First-principles data

compound  symmetry  theory  electron drift velocity v$_d$ at E = 20 kV/cm [10⁷ cm/s]
wurtzite GaP  P6$_3$mc  ensemble Monte Carlo (on r2SCAN's valleys corrected by HSE06)  0.67